Calculations on interstitial F at the (10 -6 -4 1)/(8 -6 -2 -9) asymmetric grain boundary (70°) of hcp Ru (site at rank 11 of 79 in descending stability according to a machine-learned interatomic potential, solute atoms per area 0.99 nm⁻²) with PBEsol (remark: not checked against measurements) yield a segregation energy from its most stable site in bulk Ru (negative if bound) of -2.20 eV.